Relaxed structures from a DFT study of these cases:
- an O vacancy with added F near the interface of Al2O3 on As-terminated In0.5Ga0.5As(001)
- an O vacancy near the interface of Al2O3 on As-terminated In0.5Ga0.5As(001)

They can include metastable forms and reference structures, such as a clean host or a free molecule. Learned potentials proposed many of the starting structures, and made any amorphous part.

A periodic cell (Al58As56FGa24H4In24O80, net moment 1 μB), relaxed in r2SCAN:
247
Lattice="11.849 0 0 0 11.7451 0 -0.5169 -0.4714 31.2563" pbc="T T T"
As 4.063 4.779 0.14
As 0.939 0.654 0.253
As 8.148 7.679 0.272
As 8.39 1.836 0.378
As 10.632 4.723 0.386
H 5.277 5.656 0.389
As 0.635 6.427 0.482
As 3.505 9.313 0.603
As 9.683 9.593 0.65
In 5.915 2.74 1.33
In 11.789 2.668 1.595
In 5.829 8.681 1.559
Ga 2.716 11.435 1.619
Ga 8.716 11.622 1.811
Ga 2.632 5.718 1.874
Ga 9.013 5.829 1.866
In 11.746 8.529 1.903
As 4.227 1.299 2.918
As 7.382 4.264 3.016
As 10.197 1.286 3.242
As 4.224 7.152 3.183
As 7.323 10.109 3.22
As 1.461 4.074 3.264
As 1.457 10.069 3.307
As 10.162 7.198 3.504
Ga 2.936 2.685 4.606
Ga 8.727 2.773 4.568
In 5.777 5.622 4.62
In 5.704 11.635 4.595
Ga 2.869 8.596 4.688
In 11.766 5.579 4.771
Ga 8.692 8.673 4.77
In 11.707 11.539 4.758
As 1.533 1.27 6.135
As 7.359 1.309 6.08
As 4.218 4.162 6.142
As 7.317 7.144 6.143
As 4.19 10.126 6.137
As 10.056 4.18 6.159
As 1.494 7.136 6.165
As 10.081 10.105 6.219
In -0.122 2.727 7.574
In 5.804 2.729 7.634
Ga 2.839 5.653 7.587
Ga 8.715 5.706 7.598
In 5.766 8.646 7.62
In 11.711 8.597 7.629
Ga 2.837 11.555 7.634
Ga 8.711 11.606 7.594
As 4.196 1.274 9.123
As 10.102 1.292 9.061
As 1.446 4.226 9.066
As 7.363 4.251 9.098
As 4.166 7.141 9.064
As 10.075 7.157 9.1
As 1.455 10.091 9.097
As 7.368 10.134 9.084
Ga 2.812 2.772 10.532
Ga 8.76 2.784 10.511
In 11.663 5.66 10.544
Ga 2.804 8.584 10.537
In -0.158 11.573 10.538
In 5.735 5.701 10.568
Ga 8.727 8.674 10.554
In 5.798 11.569 10.608
As 1.411 1.352 11.994
As 7.4 1.379 12.024
As 1.393 7.14 12.01
As 7.328 7.199 12.01
As 4.204 10.022 12.002
As 10.107 10.138 12.047
As 4.147 4.221 12.065
As 10.101 4.176 12.056
Ga 2.813 -0.181 13.307
Ga 8.683 5.691 13.399
Ga 8.791 -0.042 13.476
In 5.817 2.816 13.549
Ga 2.698 5.651 13.49
In -0.158 8.632 13.507
In -0.139 2.762 13.601
In 5.773 8.611 13.598
As 4.151 1.234 14.799
As 1.445 10.236 14.836
As 9.988 7.124 14.876
As 7.439 10.253 14.889
As 4.022 7.098 14.957
As 7.333 4.406 15.057
As 10.148 1.322 15.154
As 1.406 4.226 15.153
Ga 2.862 8.846 16.291
Ga 8.809 8.771 16.314
In 5.65 -0.218 16.353
Ga 2.787 2.5 16.421
Ga 8.712 2.916 16.45
In 11.541 5.772 16.483
In -0.08 -0.247 16.629
In 5.544 5.706 16.589
As 0.763 7.962 17.52
As 6.594 7.979 17.509
H 8.427 0.329 17.757
As 2.115 0.586 17.824
As 7.323 1.37 17.759
As 4.553 3.498 17.796
As 10.651 9.45 17.947
As 4.684 9.613 17.883
As 9.977 4.533 18.259
H 1.083 7.655 18.971
Al 2.977 3.999 19.427
O 9.604 -0.21 19.761
O 1.383 4.717 19.765
O 6.877 5.921 19.816
Al -0.195 3.8 19.886
Al 6.92 7.881 19.892
O -0.021 2.013 20
Al 8.63 5.74 19.973
Al 1.556 1.107 20.102
Al 7.45 1.786 20.173
O 6.932 9.652 20.19
O 4.496 0.421 20.329
O 8.756 7.521 20.409
Al 10.383 1.095 20.511
O 9.113 2.374 20.542
O 3.803 5.214 20.547
Al 8.313 10.714 20.522
Al 5.599 10.868 20.576
Al 4.492 2.049 20.718
O 2.709 2.566 20.689
O 6.107 2.856 20.706
O 7.102 0.212 20.935
Al 5.471 5.774 20.853
Al 2.126 5.886 21.032
O 5.456 7.545 21.069
O 1.143 -0.05 21.33
O 2.631 7.59 21.358
O 11.132 3.927 21.627
O 8.719 5.005 21.617
O 0.377 6.451 21.616
Al 9.815 8.299 21.657
O -0.331 8.969 21.816
O 9.101 9.922 21.9
Al 9.301 3.369 22.029
Al 4.163 8.363 21.965
O 4.714 10.084 21.995
O 10.489 0.779 22.293
Al 1.081 7.956 22.253
O 6.213 5.181 22.399
Al 0.6 10.485 22.397
O 4.404 2.721 22.484
Al 6.163 3.378 22.461
O 1.987 4.836 22.508
O 7.773 2.6 22.678
Al 2.697 3.245 22.677
Al 0.187 5.05 22.661
Al 7.889 5.958 22.916
O 9.296 7.203 22.99
O 1.867 9.434 23.046
Al 9.7 10.908 23.241
Al 11.391 1.911 23.33
O 1.213 2.516 23.296
Al 4.787 11.043 23.556
O 10.058 3.036 23.689
O 4.077 7.768 23.683
O 5.865 0.797 23.755
O 11.375 10.772 23.846
F 1.297 7.302 23.929
O 8.448 0.09 24.044
O 3.505 0.58 24.107
Al 7.433 1.543 24.06
O 7.08 7.154 24.176
O 6.078 3.195 24.309
Al 4.618 1.996 24.442
O 8.253 4.909 24.393
O 11.429 5.167 24.365
O 6.116 10.063 24.356
Al 2.624 8.661 24.518
O 9.037 9.493 24.536
O 3.191 3.349 24.62
Al 8.801 7.769 24.615
Al 5.395 7.238 24.744
O 3.754 10.035 24.828
Al 9.868 4.32 24.906
O -0.016 1.457 25
Al 7.692 10.497 24.97
Al 6.651 4.625 25.147
Al 1.537 2.429 25.171
O 5.117 5.537 25.264
Al -0.145 -0.221 25.412
Al 3.006 -0.231 25.665
Al 0.708 5.46 25.728
Al 3.625 4.661 25.808
O 7.827 1.686 25.877
O 2.407 5.888 25.855
O 9.551 6.979 25.938
O 1.35 10.803 25.926
Al 5.31 9.902 25.986
O 2.11 8.442 26.193
O 2.429 1.368 26.273
O 4.923 2.023 26.277
O 0.907 3.739 26.265
O 5.286 8.138 26.267
O 10.307 0.093 26.484
O 9.823 3.49 26.459
Al 9.472 1.699 26.639
O 7.075 10.281 26.596
O 6.789 4.093 26.786
Al 6.514 2.33 26.907
O 4.39 11.162 26.86
O 0.253 6.624 26.967
Al 10.546 7.555 27.242
O 11.125 9.252 27.224
Al 1.104 9.601 27.307
O 3.42 3.883 27.431
Al 2.119 7.044 27.381
Al 3.471 2.07 27.538
Al 5.179 7.645 28.001
Al 10.59 10.825 27.98
Al 1.095 3.639 28.077
O 3.787 6.56 28.12
O 8.384 8.483 28.347
Al 7.657 10.039 28.267
O 9.33 1.961 28.388
Al 9.647 3.727 28.379
Al 6.716 4.887 28.366
O 6.553 6.622 28.395
O 0.436 11.127 28.353
O 1.805 2.107 28.62
O 6.845 2.088 28.603
O 1.787 8.478 28.571
Al 4.722 11.258 28.639
O 11.327 4.127 28.666
O 1.659 5.287 28.693
O 4.686 9.183 28.724
O 9.018 11.128 28.688
O 8.423 4.951 28.772
O 10.307 6.781 28.837
O 4.411 1.365 28.874
Al 3.565 4.969 28.975
O 6.51 11.201 29.009
Al 8.413 6.893 29.12
O 5.333 4.174 29.158
O 2.953 11.042 29.161
Al 7.982 0.811 29.295
Al -0.104 5.768 29.339
Al 1.519 0.432 29.38
Al 3.056 9.281 29.562
Al 5.499 2.455 29.799
H 9.561 9.384 30.477

A periodic cell (Al58As56FGa24H4In24O80, net moment 1 μB), relaxed in r2SCAN:
247
Lattice="11.849 0 0 0 11.7451 0 -0.5169 -0.4714 31.2563" pbc="T T T"
As 0.905 0.619 0.242
As 4.108 4.845 0.182
As 0.609 6.426 0.279
As 8.069 7.736 0.297
As 8.275 1.879 0.372
As 10.637 4.66 0.476
H 5.312 5.725 0.464
As 3.425 9.248 0.591
As 9.651 9.616 0.667
In 5.75 2.792 1.349
In 5.729 8.698 1.623
Ga 2.652 11.37 1.629
In -0.009 2.598 1.658
Ga 2.568 5.764 1.803
Ga 8.902 5.846 1.834
In 11.737 8.454 1.821
Ga 8.665 11.653 1.801
As 4.148 1.27 2.92
As 7.321 4.254 3.006
As 10.152 1.288 3.242
As 1.444 4.119 3.249
As 4.154 7.143 3.208
As 7.279 10.13 3.215
As 1.379 10.02 3.297
As 10.128 7.176 3.451
Ga 2.886 2.684 4.598
Ga 8.686 2.783 4.565
In 5.733 5.62 4.623
In 5.656 11.643 4.6
Ga 2.815 8.594 4.701
Ga 8.66 8.661 4.736
In 11.657 11.519 4.746
In 11.718 5.581 4.766
As 1.483 1.263 6.115
As 7.323 1.312 6.071
As 4.179 4.149 6.135
As 7.285 7.146 6.124
As 4.145 10.127 6.133
As 10.017 4.18 6.153
As 1.447 7.128 6.167
As 10.038 10.086 6.203
In 5.771 2.728 7.632
In 11.69 2.723 7.567
Ga 2.802 5.646 7.581
Ga 8.679 5.71 7.591
In 5.733 8.647 7.607
In 11.673 8.595 7.63
Ga 2.799 11.56 7.625
Ga 8.674 11.598 7.58
As 10.068 1.284 9.044
As 4.137 7.136 9.046
As 4.163 1.272 9.113
As 1.414 4.219 9.055
As 7.333 4.253 9.087
As 10.04 7.154 9.094
As 1.423 10.093 9.084
As 7.335 10.132 9.072
Ga 2.787 2.772 10.524
Ga 8.733 2.782 10.497
In 11.638 5.661 10.536
Ga 2.779 8.585 10.522
Ga 8.698 8.675 10.547
In 11.665 11.576 10.53
In 5.708 5.705 10.56
In 5.771 11.57 10.599
As 1.39 1.351 11.981
As 7.377 1.38 12.009
As 10.081 4.171 12.038
As 1.371 7.142 11.994
As 7.304 7.2 11.998
As 4.181 10.019 11.986
As 10.083 10.139 12.033
As 4.127 4.218 12.051
Ga 2.797 -0.18 13.294
Ga 8.667 5.69 13.38
Ga 8.775 -0.036 13.464
In 5.801 2.82 13.541
Ga 2.682 5.652 13.474
In -0.175 8.64 13.494
In -0.154 2.764 13.592
In 5.755 8.618 13.588
As 4.138 1.233 14.784
As 1.431 10.242 14.821
As 4.008 7.099 14.936
As 9.974 7.127 14.851
As 7.422 10.261 14.873
As 7.326 4.408 15.04
As 10.136 1.323 15.141
As 1.397 4.229 15.135
In 5.638 -0.211 16.35
Ga 8.794 8.774 16.29
Ga 2.855 8.851 16.27
Ga 2.786 2.507 16.412
Ga 8.71 2.924 16.44
In 11.533 5.779 16.456
In -0.084 -0.239 16.624
In 5.538 5.713 16.567
As 0.754 7.966 17.493
As 6.587 7.985 17.485
H 8.428 0.333 17.734
As 2.112 0.594 17.82
As 7.324 1.374 17.75
As 4.576 3.503 17.757
As 10.64 9.452 17.918
As 4.671 9.609 17.861
As 9.998 4.532 18.236
H 1.067 7.652 18.944
Al 3.028 4.019 19.412
O 9.634 -0.192 19.721
O 1.436 4.745 19.731
O 6.907 5.939 19.785
Al -0.144 3.841 19.865
Al 8.658 5.764 19.944
Al 6.947 7.901 19.867
O 0.016 2.046 20.008
Al 1.593 1.138 20.109
Al 7.481 1.797 20.166
O 6.958 9.677 20.152
O 4.537 0.43 20.318
O 8.786 7.544 20.376
Al 10.42 1.102 20.485
O 9.15 2.38 20.518
O 3.852 5.24 20.517
Al 8.351 10.728 20.491
Al 5.647 10.892 20.592
Al 4.53 2.052 20.733
O 2.765 2.588 20.665
O 6.138 2.865 20.7
Al 5.514 5.79 20.839
O 7.148 0.225 20.933
Al 2.172 5.918 21.005
O 5.505 7.562 21.058
O 2.677 7.631 21.31
O 1.187 -0.006 21.353
O 11.175 4.028 21.571
O 8.735 5.03 21.584
O 0.433 6.479 21.593
Al 9.844 8.318 21.63
O -0.307 9.002 21.78
Al 4.205 8.379 21.945
O 9.12 9.935 21.875
Al 9.347 3.404 21.974
O 4.762 10.098 21.997
Al 1.12 7.999 22.196
O 10.544 0.735 22.256
O 6.242 5.189 22.385
Al 0.599 10.523 22.4
O 4.448 2.726 22.491
Al 6.208 3.388 22.462
O 2.064 4.884 22.487
O 7.819 2.625 22.671
Al 2.753 3.293 22.691
Al 0.258 5.082 22.67
Al 7.92 5.966 22.904
O 9.324 7.225 22.966
O 1.886 9.474 23.013
Al 9.706 10.915 23.233
Al 11.459 1.893 23.269
O 1.248 2.591 23.26
O 10.142 3.038 23.559
Al 4.813 11.05 23.562
O 5.916 0.805 23.75
O 4.103 7.773 23.658
F 1.368 7.321 23.854
O 11.369 10.75 23.869
O 8.478 0.122 24.044
O 3.546 0.562 24.114
Al 7.482 1.586 24.086
O 7.098 7.169 24.144
O 6.138 3.195 24.325
Al 4.662 1.982 24.442
O 8.306 4.925 24.376
O -0.348 5.17 24.396
O 6.119 10.074 24.377
Al 2.612 8.652 24.471
O 9.024 9.535 24.503
O 3.233 3.342 24.613
Al 8.809 7.81 24.574
Al 5.416 7.228 24.716
Al 9.932 4.259 24.819
O 3.75 10.01 24.837
O 0.088 1.414 24.902
Al 7.694 10.544 24.969
Al 1.576 2.418 25.162
Al 6.715 4.629 25.167
O 5.158 5.531 25.249
Al -0.151 -0.2 25.423
Al 3.007 -0.257 25.669
Al 3.653 4.665 25.794
O 2.394 5.86 25.836
O 7.88 1.68 25.929
Al 0.689 5.362 25.868
O 9.523 7.133 25.963
Al 5.308 9.871 25.991
O 1.334 10.805 25.959
O 2.012 8.421 26.123
O 2.469 1.352 26.263
O 4.979 1.952 26.262
O 9.977 3.427 26.283
O 0.959 3.653 26.343
O 5.283 8.102 26.263
O 10.399 0.24 26.585
O 7.095 10.245 26.6
Al 9.516 1.856 26.781
O 6.825 4.094 26.813
Al 6.549 2.323 26.9
O 4.383 11.11 26.885
O 0.364 6.451 27.251
Al 2.16 7.075 27.307
O 11.049 9.321 27.305
Al 1.056 9.578 27.301
O 3.572 3.851 27.38
Al 10.023 7.865 27.439
Al 3.524 2.054 27.507
Al 5.173 7.581 27.993
Al 10.644 10.945 28.041
O 3.761 6.51 28.111
Al 0.988 3.484 28.171
O 8.453 8.446 28.302
Al 7.678 10.035 28.259
Al 6.72 4.827 28.414
O 6.578 6.585 28.397
O 0.503 11.094 28.412
O 1.84 8.487 28.522
O 1.844 2.02 28.639
O 6.856 2.047 28.593
O 9.354 2.009 28.572
O 11.244 4.085 28.714
O 4.72 9.113 28.741
O 9.027 11.124 28.704
Al 4.745 11.242 28.651
O 1.716 4.987 28.812
O 10.183 6.756 28.83
O 4.436 1.339 28.867
Al 3.543 4.876 28.946
Al -0.075 5.82 28.98
O 6.526 11.152 29.032
O 8.339 4.875 29.062
O 5.337 4.123 29.206
Al 8.352 6.803 29.228
Al 7.983 0.797 29.32
Al 9.632 3.646 29.326
O 3.028 11.012 29.25
Al 1.593 0.384 29.419
Al 3.092 9.241 29.559
Al 5.531 2.401 29.805
H 9.493 9.405 30.483

A periodic cell (Al58As56FGa24H4In24O80, charge +1), relaxed in r2SCAN:
247
Lattice="11.849 0 0 0 11.7451 0 -0.5169 -0.4714 31.2563" pbc="T T T"
As 0.98 0.747 0.254
As 7.952 2.076 0.263
As 4.176 4.631 0.273
As 10.633 4.789 0.343
As 0.646 6.486 0.322
As 8.054 7.756 0.338
As 3.369 9.265 0.401
H 5.276 5.662 0.474
As 9.591 9.692 0.659
In 5.662 8.733 1.525
In 11.804 2.746 1.578
Ga 2.64 11.375 1.573
Ga 8.505 -0.005 1.766
In 5.71 2.897 1.759
Ga 2.584 5.711 1.832
In 11.71 8.534 1.833
Ga 9.019 5.877 1.856
As 4.093 1.234 3.017
As 10.079 1.374 3.114
As 7.394 4.391 3.13
As 4.134 7.186 3.155
As 7.196 10.155 3.179
As 1.404 4.136 3.282
As 1.39 10.072 3.279
As 10.135 7.26 3.489
Ga 2.841 2.712 4.647
Ga 8.697 2.816 4.6
In 11.603 11.598 4.645
In 5.705 5.728 4.668
Ga 2.794 8.62 4.691
Ga 8.635 8.736 4.732
In 5.654 11.652 4.67
In 11.713 5.641 4.791
As 1.421 1.285 6.112
As 7.326 1.351 6.093
As 4.166 4.197 6.138
As 7.281 7.223 6.15
As 10.026 4.219 6.174
As 1.448 7.173 6.184
As 4.121 10.132 6.154
As 10.033 10.166 6.172
Ga 8.681 -0.102 7.599
In 5.762 2.776 7.641
In 11.684 2.763 7.604
Ga 2.799 5.685 7.602
Ga 8.669 5.747 7.601
In 11.656 8.658 7.616
Ga 2.761 11.583 7.623
In 5.722 8.692 7.655
As 4.145 1.304 9.099
As 10.066 1.319 9.072
As 1.416 4.257 9.076
As 7.327 4.289 9.1
As 4.134 7.162 9.073
As 10.039 7.199 9.087
As 1.406 10.124 9.099
As 7.341 10.177 9.09
Ga 2.788 2.802 10.54
Ga 8.727 2.817 10.517
In 11.63 5.703 10.543
Ga 2.77 8.613 10.537
In 5.758 -0.133 10.602
In 11.661 -0.136 10.557
In 5.707 5.732 10.588
Ga 8.698 8.707 10.562
As 1.397 1.377 12
As 7.369 1.409 12.022
As 10.082 4.206 12.048
As 1.368 7.17 12.011
As 7.309 7.228 12.016
As 4.181 10.046 11.99
As 4.128 4.245 12.076
As 10.088 10.159 12.054
Ga 2.802 -0.163 13.309
Ga 8.669 5.716 13.401
Ga 8.77 -0.015 13.474
Ga 2.679 5.684 13.498
In -0.172 8.659 13.524
In -0.149 2.797 13.6
In 5.802 2.842 13.567
In 5.752 8.644 13.599
As 4.144 1.242 14.803
As 1.442 10.261 14.847
As 9.983 7.136 14.881
As 7.428 10.272 14.887
As 4.008 7.135 14.967
As 10.142 1.345 15.138
As 7.333 4.429 15.06
As 1.404 4.25 15.154
Ga 8.803 8.786 16.309
Ga 2.846 8.871 16.324
In 5.666 -0.186 16.364
Ga 2.792 2.521 16.424
Ga 8.727 2.94 16.448
In 11.542 5.785 16.49
In -0.091 -0.216 16.63
In 5.528 5.718 16.581
As 0.746 7.986 17.527
As 6.606 7.972 17.507
H 8.466 0.344 17.756
As 2.108 0.601 17.827
As 7.358 1.383 17.758
As 4.602 3.485 17.759
As 10.635 9.478 17.939
As 4.729 9.632 17.909
As 10.027 4.503 18.264
H 1.06 7.677 18.978
Al 3.031 3.912 19.419
O 1.446 4.655 19.728
O 9.642 -0.219 19.81
O 6.928 5.855 19.796
Al -0.143 3.78 19.908
Al 6.968 7.824 19.88
Al 8.68 5.697 19.97
Al 1.558 1.061 20.125
O 0.002 1.994 20.053
Al 7.483 1.764 20.173
O 6.994 9.592 20.173
O 4.472 0.344 20.367
O 8.792 7.479 20.405
Al 5.607 10.787 20.439
Al 8.341 10.686 20.528
Al 10.405 1.085 20.574
O 9.14 2.372 20.559
O 3.861 5.122 20.561
O 2.738 2.5 20.695
O 6.103 2.785 20.742
Al 4.499 1.961 20.783
Al 5.527 5.699 20.842
O 7.098 0.169 20.87
Al 2.179 5.801 21
O 5.519 7.471 21.055
O 2.701 7.542 21.23
O 1.109 -0.106 21.341
O 0.418 6.408 21.513
O 11.18 3.949 21.645
O 8.768 5.001 21.628
Al 9.821 8.27 21.655
O -0.325 8.925 21.781
Al 4.216 8.301 21.916
O 9.117 9.892 21.921
O 4.79 10.015 21.943
Al 9.373 3.379 22.047
Al 1.137 7.931 22.053
O 10.463 0.806 22.369
O 6.256 5.118 22.408
Al 0.566 10.437 22.42
O 4.393 2.621 22.533
Al 6.186 3.316 22.481
O 1.98 4.745 22.473
O 7.846 2.618 22.694
Al 2.688 3.178 22.713
Al 0.213 5.1 22.696
Al 7.925 5.923 22.925
O 9.317 7.191 23.01
O 1.855 9.349 22.988
Al 9.654 10.848 23.309
Al 11.404 1.897 23.401
O 1.259 2.369 23.353
Al 4.931 11.071 23.399
O 5.908 0.812 23.616
F 1.615 6.986 23.605
O 4.101 7.765 23.639
O 10.168 3.138 23.727
O 11.354 10.739 23.882
O 8.347 0.013 24.025
Al 7.469 1.542 24.032
O 3.615 0.26 24.193
O 7.075 7.12 24.171
O 6.116 3.136 24.32
Al 4.608 1.891 24.438
O 8.306 4.936 24.445
O -0.362 5.387 24.448
Al 2.484 8.467 24.43
O 8.935 9.476 24.55
O 5.916 10.042 24.457
O 3.21 3.279 24.622
Al 8.789 7.748 24.62
Al 5.375 7.184 24.723
Al 9.972 4.395 24.97
Al 7.563 10.456 24.989
O -0.074 1.449 25.094
Al 6.638 4.626 25.101
O 5.06 5.479 25.178
Al 1.532 2.396 25.251
O 3.436 9.591 25.376
Al -0.191 -0.241 25.473
O 1.019 8.128 25.526
Al 0.68 6.343 25.66
O 7.904 1.714 25.805
Al 3.535 4.646 25.793
Al 2.965 11.322 25.779
O 2.46 6.045 26.029
O 9.607 7.13 26.007
Al 5.163 9.751 26.109
O 1.233 10.697 26.071
O 4.968 1.897 26.224
O 2.468 1.256 26.25
O 1.08 3.698 26.313
O 5.36 7.969 26.31
O 10.187 0.03 26.447
O 9.854 3.508 26.494
Al 9.527 1.71 26.598
O 7.021 10.19 26.627
O 6.767 4.101 26.749
Al 6.547 2.328 26.766
O 4.438 11.178 26.882
Al 0.893 9.17 26.951
O 3.689 3.848 27.388
O 0.35 6.53 27.443
Al 3.535 2.032 27.491
Al 9.919 7.918 27.526
O 11.021 9.322 27.49
Al 2.212 6.614 27.801
Al 5.236 7.544 28.047
Al 1.109 3.618 28.061
O 2.05 8.443 28.114
Al 10.588 11.014 28.063
O 8.361 8.448 28.323
Al 7.606 10.045 28.284
O 0.258 -0.117 28.413
O 9.408 1.905 28.383
O 6.923 2.02 28.423
Al 9.693 3.676 28.392
Al 6.763 4.782 28.361
O 3.93 6.421 28.393
O 6.617 6.531 28.462
O 1.968 2.171 28.631
O 4.758 9.147 28.634
Al 4.747 11.312 28.631
O 11.356 4.144 28.675
O 8.974 11.104 28.747
O 8.429 4.83 28.841
O 1.902 5.087 28.792
O 4.483 1.375 28.891
O 10.088 6.8 28.899
Al 3.74 4.717 29.045
Al -0.239 5.876 29.095
O 2.963 11.075 29.113
O 6.5 11.188 29.061
Al 8.01 0.825 29.245
O 5.479 4.048 29.286
Al 8.292 6.79 29.275
Al 1.553 0.535 29.363
Al 3.083 9.31 29.352
Al 5.718 2.312 29.75
H 9.468 9.423 30.475

A periodic cell (Al58As56FGa24H4In24O80, charge +1), relaxed in r2SCAN:
247
Lattice="11.849 0 0 0 11.7451 0 -0.5169 -0.4714 31.2563" pbc="T T T"
As 0.888 0.695 0.226
As 7.941 2.06 0.242
As 4.201 4.698 0.228
As 10.629 4.779 0.319
As 0.651 6.471 0.321
As 8.083 7.757 0.27
H 5.321 5.696 0.471
As 3.408 9.281 0.609
As 9.607 9.69 0.645
In 11.779 2.741 1.561
In 5.722 8.704 1.602
Ga 2.604 11.405 1.612
In 5.691 2.917 1.725
Ga 8.515 -0.014 1.759
Ga 2.587 5.706 1.823
Ga 9.011 5.884 1.818
In 11.717 8.519 1.826
As 4.074 1.255 3.005
As 10.075 1.367 3.113
As 7.389 4.388 3.108
As 4.142 7.148 3.184
As 7.235 10.153 3.205
As 1.406 4.116 3.262
As 1.357 10.073 3.299
As 10.127 7.247 3.471
Ga 8.685 2.813 4.586
In 5.637 11.644 4.649
Ga 2.825 2.707 4.653
In 5.705 5.691 4.684
Ga 2.791 8.611 4.683
Ga 8.648 8.715 4.748
In 11.575 11.589 4.667
In 11.707 5.622 4.766
As 1.408 1.276 6.115
As 7.311 1.343 6.078
As 4.112 10.127 6.145
As 4.153 4.176 6.152
As 10.018 4.211 6.161
As 1.436 7.159 6.169
As 7.275 7.207 6.151
As 10.023 10.15 6.194
Ga 8.658 -0.11 7.597
In 5.753 2.754 7.646
In 11.67 2.757 7.599
Ga 2.785 5.678 7.598
Ga 8.664 5.735 7.599
In 11.655 8.638 7.619
In 5.711 8.683 7.645
Ga 2.751 11.572 7.621
As 4.133 1.287 9.101
As 10.049 1.312 9.065
As 1.401 4.25 9.071
As 7.317 4.278 9.094
As 4.121 7.158 9.066
As 10.029 7.187 9.087
As 1.398 10.113 9.098
As 7.322 10.168 9.089
In 11.645 -0.146 10.548
Ga 2.773 2.791 10.532
Ga 8.714 2.808 10.514
In 11.619 5.692 10.545
Ga 2.76 8.605 10.539
In 5.743 -0.146 10.608
In 5.694 5.724 10.578
Ga 8.684 8.696 10.556
As 1.379 1.37 11.992
As 7.358 1.4 12.018
As 10.066 4.197 12.048
As 1.357 7.161 12.009
As 7.294 7.219 12.01
As 4.166 10.038 11.997
As 10.07 10.152 12.045
As 4.115 4.233 12.063
Ga 2.783 -0.164 13.309
Ga 8.655 5.709 13.397
Ga 8.754 -0.025 13.47
Ga 2.668 5.668 13.487
In -0.189 8.652 13.514
In -0.166 2.786 13.598
In 5.789 2.837 13.557
In 5.74 8.633 13.6
As 4.13 1.246 14.797
As 1.423 10.251 14.837
As 9.965 7.134 14.874
As 7.41 10.27 14.886
As 3.997 7.111 14.954
As 10.128 1.333 15.138
As 1.386 4.244 15.148
As 7.317 4.42 15.057
Ga 8.784 8.782 16.305
Ga 2.843 8.861 16.295
In 5.627 -0.204 16.362
Ga 2.771 2.518 16.416
Ga 8.702 2.922 16.442
In 11.527 5.788 16.483
In -0.101 -0.23 16.629
In 5.526 5.719 16.584
As 0.742 7.978 17.518
As 6.58 7.985 17.503
H 8.428 0.33 17.739
As 2.104 0.599 17.812
As 7.326 1.373 17.756
As 4.556 3.502 17.781
As 10.626 9.464 17.935
As 4.674 9.617 17.887
As 10.003 4.525 18.267
H 1.055 7.669 18.97
Al 3.001 4.003 19.429
O 9.629 -0.193 19.756
O 1.411 4.724 19.781
O 6.9 5.912 19.806
Al -0.169 3.822 19.919
Al 6.941 7.877 19.88
O 0.007 2.035 20.018
Al 8.652 5.733 19.959
Al 1.577 1.12 20.095
Al 7.484 1.789 20.168
O 6.958 9.651 20.174
O 4.519 0.415 20.317
O 8.775 7.514 20.4
Al 10.413 1.106 20.508
O 9.147 2.386 20.541
Al 8.341 10.714 20.502
O 3.835 5.2 20.563
Al 5.627 10.867 20.563
Al 4.519 2.042 20.709
O 2.738 2.567 20.691
O 6.131 2.854 20.699
O 7.131 0.211 20.925
Al 5.502 5.765 20.851
Al 2.154 5.872 21.051
O 5.487 7.535 21.062
O 1.163 -0.041 21.317
O 2.656 7.583 21.335
O 8.75 5.002 21.606
O 0.402 6.437 21.645
Al 9.848 8.293 21.632
O 11.177 3.935 21.676
O -0.3 8.971 21.789
Al 4.187 8.356 21.941
O 9.131 9.914 21.878
Al 9.341 3.376 22.032
O 4.744 10.074 21.982
Al 1.109 7.958 22.225
O 10.514 0.786 22.294
O 6.25 5.174 22.404
Al 0.63 10.486 22.374
O 4.435 2.699 22.487
Al 6.192 3.37 22.451
O 2.029 4.831 22.533
O 7.807 2.602 22.664
Al 2.727 3.234 22.675
Al 0.237 5.06 22.733
Al 7.931 5.957 22.9
O 9.346 7.192 22.976
O 1.9 9.439 23.015
Al 9.738 10.904 23.21
Al 11.425 1.92 23.325
O 1.253 2.501 23.308
Al 4.811 11.018 23.542
O 5.903 0.772 23.719
O 10.086 3.035 23.705
O 4.106 7.763 23.661
O 11.406 10.765 23.83
F 1.358 7.3 23.891
O 8.469 0.053 24.011
Al 7.479 1.513 24.013
O 3.538 0.536 24.1
O 7.119 7.152 24.17
O 6.11 3.18 24.306
Al 4.648 1.961 24.404
O 8.3 4.922 24.392
O 6.128 10.034 24.358
O -0.354 5.144 24.474
Al 2.631 8.637 24.479
O 9.078 9.48 24.522
O 3.226 3.316 24.62
Al 8.856 7.757 24.594
Al 5.424 7.239 24.719
O 3.769 9.997 24.837
Al 9.899 4.307 24.928
Al 7.716 10.465 24.937
O 0.009 1.454 24.999
Al 6.675 4.641 25.099
Al 1.583 2.398 25.187
O 5.137 5.539 25.224
Al -0.12 -0.226 25.393
Al 3.03 -0.271 25.663
O 7.917 1.693 25.807
Al 3.667 4.637 25.786
Al 0.731 5.368 25.908
O 2.429 5.85 25.868
O 1.359 10.781 25.929
O 9.605 7.037 25.958
Al 5.326 9.866 25.983
O 2.054 8.406 26.138
O 4.981 1.909 26.225
O 2.478 1.327 26.275
O 5.289 8.1 26.277
O 0.978 3.648 26.365
O 10.364 0.105 26.509
O 9.843 3.5 26.493
Al 9.528 1.713 26.634
O 7.124 10.226 26.579
O 6.791 4.098 26.742
Al 6.566 2.325 26.77
O 4.403 11.097 26.889
O 0.424 6.444 27.304
Al 2.212 7.072 27.338
O 11.106 9.278 27.305
Al 1.1 9.568 27.295
O 3.614 3.824 27.385
Al 10.106 7.812 27.428
Al 3.571 2.014 27.511
Al 5.189 7.595 28.013
Al 10.672 10.898 28.025
Al 1.101 3.488 28.191
O 3.805 6.491 28.155
O 8.513 8.415 28.245
Al 7.724 10.002 28.234
Al 6.729 4.849 28.333
O 9.408 1.917 28.41
O 6.931 2.013 28.427
Al 9.67 3.7 28.438
O 6.589 6.597 28.403
O 0.529 11.104 28.377
O 1.884 8.493 28.532
O 1.921 2.007 28.647
O 11.348 4.099 28.665
O 9.067 11.093 28.713
Al 4.785 11.218 28.655
O 8.407 4.891 28.806
O 10.242 6.74 28.845
O 4.742 9.126 28.765
O 4.513 1.328 28.88
O 1.802 4.969 28.883
Al 3.619 4.831 28.961
O 6.577 11.13 29.001
Al -0.007 5.821 29.056
Al 8.013 0.79 29.237
O 5.427 4.088 29.208
Al 8.4 6.797 29.199
O 3.054 11.025 29.252
Al 1.61 0.381 29.419
Al 3.11 9.259 29.584
Al 5.701 2.353 29.723
H 9.498 9.438 30.467
